a single Rh adatom at a B-type step on Rh(111) with Ti in every other edge site was studied in GGA-PBEsol (remark: the same calculation in r2SCAN+rVV10 missed its lab check on metal adatoms; the added element's arrangement is assumed; one such structure, met by chance), where its adsorption energy from the free atom, once it has entered or rearranged the surface equals -6.252 eV.